Calculated properties

## bare Mo(110) surface, recoil ejection of Mo from the surface, kick along the outward normal to the Mo atom, which has 10 Mo-Mo bonds to the surface and is outermost, 0.84 nm² cell at 0 K
r²SCAN results
mean length of its Mo-Mo bonds to the surface (before the kick): 2.85 Å
Bader charge of the kicked Mo (before the kick): -0.06 e
mean Bader charge of the Mo bonded to it (before the kick): -0.01 e